Simulation summary

At the HSE06 level, InNa3Sb2 (space group P21/c) shows an E_form of -0.47 eV per atom. At the r²SCAN+D3(BJ) level, Bi4CuTe7 (space group P-3m1) shows a density of states within about 0.4 eV of the Fermi energy of 0.416 states/eV per atom. At the r²SCAN+SOC level, K4TlInCl6 (space group C2/m) (remark: doubtful) shows an electron band mass of 0.82 m₀. At the r2SCAN level, a substitutional Be impurity at the Si site (site 2 of 4) in SiO2 (silicon dioxide) (space group P1) (1 out of 8) shows an a-axis lattice constant of 4.766 Å, a unit-cell parameter b of 7.041 Å, a c-axis length of 7.231 Å, a ⟨d⟩ from the doped site to its 4 NNs of 1.606 Å and a ΔV/V (per-atom volumes) of -1.858 %. At the LDA level, a neutral Y vacancy defect (13-fold site) in Al3N2Y9 (space group P-3m1) (28 atoms per supercell, pure elements as reference) (remark: doubtful: it includes the strain energy of another functional's geometry) shows a formation enthalpy of 2.41 eV. At the r2SCAN level, a Ca3Pt4Si2(010) slab (space group C2/m) (8.5 Å thick layer) shows a vacuum work function of 3.62 eV. At the AK13 level, Cd5Hg2Te7 (space group Cm) shows a theoretical width of the largest electronic gap close to EF of 0.870 eV and a theoretical energy gap between occupied and unoccupied states of 0.870 eV. According to PBEsol, CdMg2Te4Zn (space group R3m) has an incompressibility of 40 GPa. According to HSE06, a substitutional P impurity at the C site (site 1 of 3) in C5N3Zr8 (space group R-3m) (P doping level: 20%) has a density of states within about 0.4 eV of the Fermi energy of 0.219 states/eV per atom. At the r²SCAN+SOC level, a neutral Te-on-S antisite defect in GeIn2STe2 (space group P3m1) (24 atoms per supercell, pure elements as reference) shows a formation enthalpy of 0.34 eV. According to optB88-vdW, Sn substituting for Al (site 4 of 4) in InAl2PAs2 (space group P3m1) (1 in 16) (remark: doubtful: the moment doesn't fit the electron count, so bands are partly filled on this k-mesh) has a theoretical energy gap between occupied and unoccupied states of 0.000 eV. At the PBEsol level, a neutral Ir-on-La antisite in La2Ir4GaAs3 (space group P-4m2) (30-atom cell, from the pure elements) shows a formation enthalpy of 5.33 eV. According to r2SCAN, an InPt2Ti2(100) slab (space group P4/mbm) (11.0 Å thick layer) has a mean nearest-neighbour distance of 2.638 Å, a height difference between the highest and lowest nuclei in the film of 9.242 Å and a shortest nearest-neighbor distance of 2.545 Å. According to HSE06, an Al3CoPd2(101) slab (space group P4/mmm) (11.1 Å thick layer) (remark: doubtful) has a vacuum work function of 4.40 eV. At the HSE06 level, a (101)-cut slab of AgTi (~14 Å thick) shows a density of states within about 0.2 eV of the Fermi energy of 0.421 states/eV per atom. At the LDA level, an AuBaInZn(11-20) slab (space group R3m) (4.5 Å thick layer) (remark: doubtful) shows a theoretical bandgap of 0.00 eV. At the r2SCAN level, an O4PdPtRb2(010) slab (space group Amm2) (9.7 Å thick layer) shows a density of states within about 0.2 eV of the Fermi energy of 0.735 states/eV per atom. According to HSEsol, a substitutional I impurity at the Te site (site 2 of 4) in a sheet of MoTaTe4 (1 out of 24) has a density of states within about 0.4 eV of the Fermi energy of 0.290 states/eV per atom. At the SG4 level, an Ag2STe(100) slab (space group Cmc21) (6.7 Å thick layer) shows a CBM depth below vacuum of 4.00 eV. According to LDA, a Ni4Sn2YZn(11-20) slab (space group R-3m) (4.2 Å thick layer) has a density of states within about 0.2 eV of the Fermi energy of 0.898 states/eV per atom. At the ωB97X level, RbNaMg2P2 (space group P4mm) shows a theoretical width of the largest electronic gap close to EF of 6.193 eV and a theoretical energy gap between occupied and unoccupied states of 6.193 eV. According to PBEsol+D3(BJ), As substituting for O (site 2 of 3) in BaSn2O3 (space group Pca21) (1 in 12) has a theoretical width of the largest electronic gap close to EF of 0.813 eV and a theoretical energy gap between occupied and unoccupied states of 0.000 eV. At the HSE06 level, a (010)-cut slab of AuCa2Pd (thickness: approx. 9 Å, indexing: ordered cell, substitution: Zn for outermost Au) shows a theoretical bandgap of 0.00 eV. At the HSE12s level, a Nb10Ta(100) slab (space group C2/m) (16.2 Å thick layer) shows a theoretical bandgap of 0.00 eV.